Calculated properties

With r²SCAN+SOC, we obtain for AlZnAg2Te4 (#82) a density of states within about 0.4 eV of the Fermi level of 0.473 states/eV per atom.
Calculations on the Ga4Fe4Y3 (001) surface (#217) (3.6 Å thick layer) with HSE12 (remark: doubtful: it includes the strain energy of another functional's geometry) yield a surface energy of 1.24 J/m².
With DFT-PBEsol, we obtain for the TlCaSbCl6 (11-20) surface (#149) (14.0 Å thick layer) an ionization potential of 6.59 eV.
Calculations on AuPdCa2 (#225) with BEEF-vdW yield a density of states within about 0.2 eV of the Fermi level of 0.469 states/eV per atom and a mean Fermi velocity of 6.756 10⁵ m/s.
With rev-vdW-DF2, we obtain for a freestanding sheet of HfSSe (#15) (N = 2 layers) an ionization potential of 6.00 eV.
With rev-vdW-DF2, we obtain for the (010) surface of Ge6TeSe5 (Cm) (17.8 Å film) an electron affinity of 4.39 eV.
With DFT-PBEsol, we obtain for a thin film exposing the (110) face of CuNiCoTi (film thickness ~8 Å) a work function of 4.60 eV.
With DFT-r2SCAN, we obtain for S_P in RhCaP (#198) (1 of 8 replaced) a lattice constant a of 6.162 Å, a mean distance from the doped site to its 3 nearest neighbours of 2.275 Å and a change in volume per atom of -0.276 %.
With AM05, we obtain for In_Pb in PbS2 (lead(IV) sulfide) (#205) (1 of 16 replaced) a computed gap between filled and empty levels of 0.000 eV.
Calculations on a neutral Sn vacancy (next to 2 Si and 2 Sn) in Si4GeSn3 (Cmm2) (32-atom cell) with DFT-HSE06 yield a density of states within about 0.4 eV of the Fermi level of 0.172 states/eV per atom.
Calculations on the Al2YLa (110) surface (#123) (5.2 Å thick layer) with vdW-DF3-opt1 yield a density of states within about 0.2 eV of the Fermi level of 0.821 states/eV per atom.
With DFT-r2SCAN, we obtain for V_Na× in Na3PoF (#221) (40 atoms/cell) a computed widest gap near the Fermi level of 2.141 eV and a computed gap between filled and empty levels of 0.000 eV.